Calculations on BaSr2O3 [C2/m] with MACE-MPA-0 (machine-learned potential) yield a K_0 of 78 GPa.
With SevenNet-l3i5 (machine-learned potential), we obtain for BaIrSnO6 [P312] a K_0 of 79 GPa.
Calculations on Co5CuAl4 [P4/mmm] with r²SCAN yield a K_0 of 152 GPa.
With PET-OMAD-S (machine-learned potential), we obtain for Ba2TlVO6 [R-3] (constrained to the Ba2TlNbO6 lattice) a K_0 of 90 GPa.